hydroxylated (101) surface of α-cristobalite SiO₂, 4.9 OH nm⁻², all single silanols, reaction O-Mn(EtCp)* + H2 → O-MnH* + EtCpH (co-reactant's ligand exchange; following O-H* + Mn(EtCp)2 → O-Mn(EtCp)* + EtCpH; the grafted Mn is bonded to one O and one OH of the surface), lateral cell area of 1.63 nm² by HSE06-D3(BJ)//r2SCAN+rVV10 (remark: r2SCAN+rVV10 missed its lab check on barriers) → forward reaction barrier from the adsorbed state 1.05 eV, transition-state energy relative to the separated reactants 0.99 eV, activation energy of the reverse reaction starting from the adsorbed products 0.63 eV, overall energy barrier including desorption (largest rise from any state to a later one) 1.30 eV